DFT results

RPBE//r²SCAN+rVV10 gives the etch step CH3Cl(g) → CH3 (on 1 Si) + Cl (on 1 Si) (CH3Cl breaking its C-Cl bond) on bare Si(100)-p(2×2) buckled-dimer surface (1.18 nm² slab cell) (remark: not checked against measurements) an energy of adsorption before the reaction step (negative if bound) of 0.00 eV and a product energy with respect to the separated reactants of -2.55 eV.
r²SCAN+rVV10 predicts that the reaction O-SiMe3* + NH3 → O-H* + SiMe3(NH2) (inhibitor's displacement; following O-H* + SiMe3(NMe2) → O-SiMe3* + HNMe2; the grafted Si is bonded to one O of the surface) on low-cristobalite SiO₂(101) with 4.9 single silanol groups per square nanometre (in-plane supercell area 1.63 nm²) (remark: not checked against measurements) has an energy of adsorption before reaction, with negative values for bound states of -0.72 eV, an overall reaction energy, from separated reactants to separated products of 1.05 eV, a reaction energy from separated reactants to adsorbed products, before desorption of 0.18 eV and an E_des of the gaseous product of 0.86 eV.